r²SCAN+rVV10 predicts that Cs2PbSn (C2, No. 5) has a density of 5.29 g/cm³ and a cohesive energy of 2.38 eV/atom.
DFT (r2SCAN) gives Mn2Pd4InSb (P4/mmm, No. 123) a bulk modulus of 135 GPa.